formula & space group & theory & remark & mixing enthalpy with respect to Cm Pb$_2$Sn$_4$S$_4$TeSe and Cm Ge$_2$Sn$_4$S$_4$TeSe [meV/atom] \\
\hline
PbGeSn$_4$S$_4$TeSe & Cm & HSE & doubtful: it includes the strain energy of another functional's geometry & -9.675 \\